DFT results

Ba3Lu4O9 (R-3) | r²SCAN+rVV10 | hole conductivity effective mass (directional harmonic mean) 1.502 mₑ
KLiCdTe$_2$ (P3m1) | DFT (PBEsol) | hole conductivity effective mass (directional harmonic mean) 0.385 mₑ | Voigt–Reuss–Hill shear modulus 12.86 GPa | Hill-averaged Young's modulus 32.66 GPa | elastic tensor component C$_{11}$ 46.21 GPa | elastic tensor component C$_{12}$ 17.93 GPa